First-principles data

| Formula | Space group | Theory | Formation energy from the elements [eV atom⁻¹] |
|---|---|---|---|
| lanthanum nickel arsenide (LaNi4As2) | No. 136 | r²SCAN | -0.58 |